First-principles data

compound & space group & method & bulk modulus [GPa] \\
\hline
Na8Tl7PbNi8F48 & P3 & DFT-r2SCAN & 42 \\
Ba₂₄Cr₇WO₄₈ & Cm, monoclinic & DFT-r2SCAN & 37 \\
alpha-Gd₂Mo₃O₁₂ & - & DFT-r2SCAN & 76 \\
Na₃InBi₂ & P2₁/c, monoclinic & r2SCAN+rVV10 & 25 \\
Cu₂VO₅ & P2₁/c, monoclinic & r2SCAN+U+rVV10 & 62 \\
Mg2HgCdSe4 & I-4 & r2SCAN+rVV10 & 52 \\
Fe3Co7 & C2/m & r2SCAN+rVV10 & 208 \\
Zn3P2S8 & P-4n2 & r2SCAN+rVV10 & 44 \\